First-principles data

Crystal & Functional & Remark & Result \\
\hline
monolayer GaTe on Os(0001) & r2SCAN+rVV10 with HSE06 band edges & this method failed a lab check: a barrier's change between two contacts, against spectra & electron barrier 0.794 eV; hole barrier 1.33 eV \\
body-centered cubic Nb(100) on an orthorhombic AlInN$_{2}$(010) [wurtzite (10-10)] substrate & r2SCAN+rVV10 & this method failed a lab check: work of separation & work of separation 3.23 J/m² \\
rhombohedral Ti$_{8}$C$_{5}$(01$\bar{1}$2) on a cubic SrTiO$_{3}$(100) substrate & r2SCAN+rVV10 & this method failed a lab check: work of separation & work of separation 3.09 J/m² \\
Fm-3m HfO2(110) on Fm-3m PbSe(110), fit 2 & r2SCAN+rVV10 & - & work of separation 0.841 J/m²; shortest distance across 2.25 Å; interface dipole -0.942 eV \\
RhGe on a Ge(100) substrate & r²SCAN & - & interface energy 1.06 J/m² \\
In$_{0.875}$Al$_{0.125}$P/MgS$_{0.5625}$Te$_{0.4375}$ heterojunction on a (110) InP substrate & HSE06+SOC & - & hole barrier from the first layer into the second 0.465 eV; computed first layer's gap 1.54 eV; computed second layer's gap 2.82 eV \\
interface between Sn(100) and corundum-type Al$_{2}$O$_{3}$(11$\bar{2}$0) & r2SCAN+rVV10 & - & spacing 2.54 Å \\
Im-3m W(111) on Pnma Sb2Se3(100) & r2SCAN+rVV10 & this method failed a lab check: work of separation & work of separation 2.68 J/m² \\
tetragonal Ba$_{3}$SiO$_{5}$(110)/orthorhombic OsP$_{2}$(001) stack & r2SCAN+rVV10 with HSE06 band edges & - & valence offset (film less substrate) -2.18 eV; conduction offset (film less substrate) 1.38 eV \\
W$_{3}$Lu on an amorphous ZrO$_{2}$ substrate & r²SCAN & a learned potential made the glass & work function of the parted electrode 3.20 eV; unrelaxed work of separation 3.92 J/m² \\
cubic NaF(100) on a cubic spinel ZnAl$_{2}$S$_{4}$(100) substrate & r2SCAN+rVV10 & - & work of separation 0.337 J/m²; shortest distance across 1.83 Å; interface dipole -2.21 eV \\
cubic TiN(100) contact to hexagonal CaIn$_{2}$P$_{2}$(0001) & r2SCAN+rVV10 with HSE06 band edges & this method failed a lab check: a barrier's change between two metals on one substrate & electron barrier 1.17 eV; hole barrier -0.0273 eV \\
Ga on an AlAs(110) substrate & r²SCAN & - & interface energy 0.671 J/m² \\
calcite-type CrBO$_{3}$ & r²SCAN & - & formation energy -2.52 eV per atom \\
rock-salt NiO(100) on a monoclinic SrBiO$_{3}$(010) substrate & r2SCAN+rVV10 & - & work of separation 1.23 J/m²; shortest distance across 1.95 Å; interface dipole -0.147 eV \\
orthorhombic TcP$_{3}$(100) on a trigonal MgAl$_{2}$C$_{2}$(10$\bar{1}$1) substrate & r2SCAN+rVV10 & - & work of separation 1.31 J/m²; shortest distance across 1.83 Å; interface dipole 2.23 eV \\